amorphous In-Ga-Zn oxide (In:Ga:Zn = 1:3:6), Zn atom (bonded to 3 O; to 4 O without the defect; 2.61 Å from the defect) at an O vacancy holding one H (charge -1; as H on metal; the missing O was bonded to 1 Ga and 3 Zn; nearest metals Ga at 1.8 Å, Zn at 1.9 Å, Zn at 2.2 Å, Zn at 2.6 Å and Zn at 3.3 Å); r2SCAN (remark: such values missed their lab check; a learned potential made the glass; metals trap two of the electrons, and in HSE06 such forms are almost never as stable as charge +1); quadrupole coupling C_Q of ⁶⁷Zn 52.0 MHz; field-gradient asymmetry η 0.05
InGaZnO4 in the amorphous phase, Zn atom (bonded to 5 O; to 4 O without the defect; 3.76 Å from the defect) at an O vacancy holding one H (charge +1; as H on metal; the missing O was bonded to 1 In, 1 Ga and 1 Zn; nearest metals In at 1.9 Å, Ga at 2.3 Å, Zn at 2.4 Å, In at 2.8 Å and In at 3.4 Å); HSE06 on r2SCAN geometries (remark: such values missed their lab check; a learned potential made the glass); quadrupole coupling C_Q of ⁶⁷Zn 36.9 MHz
amorphous phase of In-Ga-Zn-O with 1:2:1 cation stoichiometry, Zn atom (bonded to 4 O; 2.39 Å from the defect) at an O vacancy holding one H (charge +1; as H on metal; the missing O was bonded to 3 Ga; nearest metals Ga at 1.9 Å, Ga at 2.3 Å, Ga at 2.3 Å, Zn at 2.5 Å and Ga at 3.4 Å); r2SCAN (remark: such values missed their lab check; a learned potential made the glass); quadrupole coupling C_Q of ⁶⁷Zn 37.7 MHz; field-gradient asymmetry η 0.21
amorphous In-Zn-O with In:Zn = 1:5, Zn atom (bonded to 4 O; 3.96 Å from the defect) at an O vacancy holding two H (charge +2; as one H on metal and a hydroxyl; the missing O was bonded to 3 In; nearest metals In at 2.1 Å, In at 2.2 Å, In at 2.9 Å, Zn at 3.5 Å and In at 3.6 Å); LAK on r2SCAN geometries (remark: such values missed their lab check; a learned potential made the glass); quadrupole coupling C_Q of ⁶⁷Zn -5.1 MHz
amorphous phase of In-Ga-Zn-O with 5:1:6 cation stoichiometry, Zn atom (bonded to 4 O at 1.90 to 2.06 Å) (the lower in coupling of 2 such), pristine structure from quench run 2; r2SCAN with semicore states (remark: such values missed their lab check; a learned potential made the glass); quadrupole coupling C_Q of ⁶⁷Zn -14.9 MHz
amorphous phase of In-Ga-Zn-O with 2:2:1 cation stoichiometry, Zn atom (bonded to 5 O at 1.97 to 2.18 Å), pristine structure from quench run 8; LAK on r2SCAN geometries (remark: such values missed their lab check; a learned potential made the glass); quadrupole coupling C_Q of ⁶⁷Zn 20.8 MHz
amorphous In-Zn oxide (In:Zn = 1:3), Zn atom (bonded to 4 O and 1 H; to 4 O without the defect; 1.71 Å from the defect) at interstitial H (charge -1; as H on metal; nearest metals Zn at 1.7 Å, Zn at 1.7 Å, Zn at 2.5 Å, Zn at 2.7 Å and Zn at 2.8 Å); r2SCAN (remark: such values missed their lab check; a learned potential made the glass; usually not the lowest form at this charge); quadrupole coupling C_Q of ⁶⁷Zn 17.4 MHz; field-gradient asymmetry η 0.41
amorphous In-Ga-Zn oxide (In:Ga:Zn = 4:1:1), Zn atom (bonded to 3 O at 1.82 to 1.94 Å), defect-free, quenched sample 2; r2SCAN with semicore states (remark: such values missed their lab check; a learned potential made the glass); quadrupole coupling C_Q of ⁶⁷Zn 58.1 MHz